Calculations on cubic NbCu3 in Fm-3m, No. 225 with WC (remark: doubtful: it includes the strain energy of another functional's geometry) yield an enthalpy of formation of 0.07 eV atom⁻¹.